[r²SCAN] Mg2FeH6 (Fm-3m), +6.75% shear strain between [110] and [001]: mean distance to the nearest neighbour = 1.687 Å, shortest distance from Mg to its first shell of neighbours = 2.182 Å, longest distance from Mg to its first shell of neighbours = 2.316 Å
[r²SCAN] tetragonal TiCr2Ag9 (P4/mmm), on the lattice of TiCr2Pt9: mean distance to the nearest neighbour = 2.755 Å, mean distance from the Ag site to its 12 nearest neighbours = 2.762 Å